Crystal; Space group; System; Method; Remark; Result
Zr2AgS4 (zirconium silver sulfide); I4_1/amd; Hf_Zr, 1 of 8 replaced; HSE06; -; N(E) within ~0.4 eV of EF 0.333 states/eV per atom
SbTeY2; P4/mmm; -; PBEsol; -; "second-order elastic constant C13 15.59 GPa; second-order elastic constant C33 177.3 GPa; second-order elastic constant C44 22.10 GPa; Hill-averaged Poisson ratio 0.267; isotropic aggregate VP 4.347 km s⁻¹; vt (polycrystal) 2.451 km s⁻¹"
Cl9Cs4In2Se; Cm; close dopant pair; HSE06; -; "calculated largest energy gap near the Fermi level 2.495 eV; calculated E_gap (HOMO-LUMO) 2.495 eV"
yttrium hexaboride; Pm-3m; vanadium substituting for yttrium, 1 of 8 replaced; HSE06; -; ΔE_sub 2.89 eV
LaTlSSe; R3m; -; SevenNet-0 (machine-learned potential); without LO-TO splitting; highest Γ-point phonon frequency 195 cm^-1
V-Pd-Zn compound VPd2Zn; P4/mmm; Vac_Zn^0, 32-atom supercell; r2SCAN+SOC; -; N(E) within ~0.4 eV of EF 0.678 states/eV per atom
Co3GaAl3; R-3m; Zn substituting for Ga, 1 in 4; PET-OMat-S (machine-learned potential); -; ΔE_sub 0.28 eV
Co-Ni-Ga compound Co2NiGa3; P-3m1; (10-10) surface plane, film 10.5 angstroms in thickness; HSE06; doubtful: it includes the strain energy of another functional's geometry; surface energy γ 1.67 J/m^2
Mn-Fe-Pd-Ni compound Mn2Fe3Pd3Ni2; P4mm; (110) surface plane, film 3.8 angstroms in thickness; r2SCAN; not the ground state; surface energy γ 1.79 J/m^2
AgCd2GaSe4; I-42m; Ge substituting for Ga, 1 in 5; LDA; doubtful: the moment doesn't fit the electron count, so bands are partly filled on this k-mesh; "net spin magnetic moment per cell 0.696 μB; largest atomic spin magnetic moment 0.109 μB"
Pd-Ni compound PdNi5; P-3m1; (11-20) surface plane, film 7.6 angstroms in thickness; PBEsol; -; "N(E) within ~0.2 eV of EF 1.685 states/eV per atom; spin polarization near EF -80.62 %; largest atomic spin magnetic moment 0.844 μB"
CaMnF6 (calcium manganese fluoride); Fm-3m; (001) surface plane, film 12.1 angstroms in thickness; PBEsol; -; largest atomic spin magnetic moment 2.662 μB
Rh-Ni-In compound Rh4NiIn5; P4/mmm; (110) surface plane, film 8.8 angstroms in thickness; LDA; doubtful: it includes the strain energy of another functional's geometry; surface energy γ 1.52 J/m^2
Nb-Au compound NbAu2; P6/mmm; vanadium substituting for niobium, 1 of 9 replaced; PBEsol; -; "N(E) within ~0.4 eV of EF 0.419 states/eV per atom; spin polarization near EF 9.28 %; largest atomic spin magnetic moment 0.716 μB"
Hf-Pt-Pd compound HfPt3Pd4; Immm; (100) surface plane, film 9.8 angstroms in thickness; BEEF-vdW; -; work function Φ 5.12 eV
FePd2Ni6; C2/m; (100) surface, 10.2 Å film; r2SCAN; -; surface energy γ 2.61 J/m^2
SnSi4; I-4m2; -; r2SCAN; -; "cell parameter a 3.996 angstrom; unit cell dimension c 28.43 angstrom"
lead diselenide; I4/mcm; Mg_Pb, 1 of 8 replaced; TPSSh; -; "calculated largest energy gap near the Fermi level 0.411 eV; calculated E_gap (HOMO-LUMO) 0.411 eV"
MgRu2Ge2 (magnesium ruthenium germanide); P4/mbm; Au_Ru, 1 of 12 replaced; r2SCAN+rVV10; -; ΔE_sub 1.45 eV
La3Te4; I-43d; neutral Te vacancy, 28-atom cell, Te-rich; SOGGA; doubtful: it includes the strain energy of another functional's geometry; E_f 3.26 eV
BiSeI; Pnma; -; PBEsol; doubtful; harmonic mean of the directional hole effective masses 0.825 m_e
K3NbO2S2; Fmm2; (110) surface, 6.9 Å film; PBEsol; -; surface energy γ 0.27 J/m^2
CN7Nb3Ti5; Cm; Mo_Nb (site 2 of 2), 1 of 6 replaced; r2SCAN+SOC; -; N(E) within ~0.4 eV of EF 0.391 states/eV per atom
ordered Ba0.5Ca0.5PtGa; P-3m1; (11-20) surface plane, film 8.8 angstroms in thickness; r2SCAN+D3(BJ); -; surface energy γ 1.01 J/m^2